First-principles data

1. SrCoO2 (Pmn2_1, orthorhombic): DFT (r2SCAN) mass per unit volume 5.30 g/cc, cohesive energy (E_coh) 5.07 eV/atom
2. Cr3Rh5 (Amm2, orthorhombic): DFT (r2SCAN) mass per unit volume 10.28 g/cc, energy above the convex hull of competing phases 0 meV atom⁻¹, cohesive energy (E_coh) 4.86 eV/atom, density of states at the Fermi level 0.80 per eV per atom
3. Hf6GaPb (Fm-3m): DFT (r2SCAN) mass per unit volume 13.31 g/cc, cohesive energy (E_coh) 5.62 eV/atom, density of states at the Fermi level 0.67 per eV per atom
4. Fe2AuAs (Pnma, orthorhombic): r2SCAN+rVV10 mass per unit volume 10.80 g/cc, energy above the convex hull of competing phases 57 meV atom⁻¹, cohesive energy (E_coh) 4.20 eV/atom, density of states at the Fermi level 0.48 per eV per atom
5. SrHfPtAu2 (Cmcm, orthorhombic): DFT (r2SCAN) mass per unit volume 12.82 g/cc, energy above the convex hull of competing phases 128 meV atom⁻¹, cohesive energy (E_coh) 4.97 eV/atom, density of states at the Fermi level 0.57 per eV per atom
6. LaBiRuO5 (P4/nmm, tetragonal): r2SCAN+rVV10 mass per unit volume 6.35 g/cc, energy above the convex hull of competing phases 266 meV atom⁻¹, cohesive energy (E_coh) 5.29 eV/atom
7. Ta5W2Fe6 (R-3m, rhombohedral): DFT (r2SCAN) mass per unit volume 14.17 g/cc, energy above the convex hull of competing phases 54 meV atom⁻¹, cohesive energy (E_coh) 6.48 eV/atom, density of states at the Fermi level 0.55 per eV per atom
8. TaGaC (Pma2, orthorhombic): DFT (r2SCAN) mass per unit volume 10.59 g/cc, energy above the convex hull of competing phases 46 meV atom⁻¹, cohesive energy (E_coh) 6.55 eV/atom, density of states at the Fermi level 0.28 per eV per atom
9. InB (R-3m, rhombohedral): DFT (r2SCAN) mass per unit volume 6.40 g/cc, energy above the convex hull of competing phases 370 meV atom⁻¹, cohesive energy (E_coh) 3.92 eV/atom, density of states at the Fermi level 0.31 per eV per atom
10. Mn2VS4 (Imma, orthorhombic): DFT (r2SCAN) mass per unit volume 3.65 g/cc, energy above the convex hull of competing phases 26 meV atom⁻¹, cohesive energy (E_coh) 4.34 eV/atom, density of states at the Fermi level 0.37 per eV per atom
11. MoCrB4 (R-3m, rhombohedral): DFT (r2SCAN) mass per unit volume 6.22 g/cc, energy above the convex hull of competing phases -2 meV atom⁻¹, cohesive energy (E_coh) 6.05 eV/atom, density of states at the Fermi level 0.24 per eV per atom
12. LuGa3O6 (P2_1/c, monoclinic): DFT (r2SCAN) mass per unit volume 6.79 g/cc, energy above the convex hull of competing phases 66 meV atom⁻¹, cohesive energy (E_coh) 5.48 eV/atom
13. VRh2 (Immm, orthorhombic): DFT (r2SCAN) mass per unit volume 10.50 g/cc, energy above the convex hull of competing phases 115 meV atom⁻¹, cohesive energy (E_coh) 5.50 eV/atom, density of states at the Fermi level 1.11 per eV per atom
14. Ni2MnO2(BO3) (P21/m): r2SCAN+U mass per unit volume 5.15 g/cc, energy above the convex hull of competing phases 50 meV atom⁻¹
15. CaPtOF2 (Pmm2): DFT (r2SCAN) mass per unit volume 7.15 g/cc, energy above the convex hull of competing phases 82 meV atom⁻¹, density of states at the Fermi level 0.25 per eV per atom
16. NbWS5 (P1, triclinic): r2SCAN+rVV10 mass per unit volume 5.31 g/cc, energy above the convex hull of competing phases 36 meV atom⁻¹, cohesive energy (E_coh) 5.28 eV/atom
17. Cu9Ta10F60 (P-1): r2SCAN+U mass per unit volume 5.20 g/cc, energy above the convex hull of competing phases 20 meV atom⁻¹, density of states at the Fermi level 0.25 per eV per atom
18. CoPdZrO6 (P-1, triclinic): r2SCAN+U mass per unit volume 5.62 g/cc, energy above the convex hull of competing phases 94 meV atom⁻¹
19. MgAl2TiO6 (R-3, rhombohedral): r2SCAN+rVV10 mass per unit volume 3.97 g/cc, energy above the convex hull of competing phases 35 meV atom⁻¹, cohesive energy (E_coh) 6.43 eV/atom
20. TlInAs2 (Cmmm, orthorhombic): r2SCAN+rVV10 mass per unit volume 6.33 g/cc, energy above the convex hull of competing phases 134 meV atom⁻¹, cohesive energy (E_coh) 2.84 eV/atom, density of states at the Fermi level 0.01 per eV per atom
21. CaSc2O4 (Pnma): DFT (r2SCAN) mass per unit volume 3.92 g/cc, energy above the convex hull of competing phases -17 meV atom⁻¹, cohesive energy (E_coh) 6.76 eV/atom; vs experiment: density = 3.89 g/cm³
22. Rh2FeIn (P4/mmm, tetragonal): DFT (r2SCAN) mass per unit volume 10.49 g/cc, energy above the convex hull of competing phases 50 meV atom⁻¹, cohesive energy (E_coh) 4.81 eV/atom, density of states at the Fermi level 0.35 per eV per atom
23. MnGa3As4 (P-43m): DFT (r2SCAN) mass per unit volume 5.10 g/cc, energy above the convex hull of competing phases 105 meV atom⁻¹, cohesive energy (E_coh) 3.25 eV/atom, density of states at the Fermi level 0.30 per eV per atom
24. Cu2RuO3 (P-1, triclinic): DFT (r2SCAN) mass per unit volume 6.70 g/cc, energy above the convex hull of competing phases 43 meV atom⁻¹, cohesive energy (E_coh) 4.58 eV/atom, density of states at the Fermi level 0.14 per eV per atom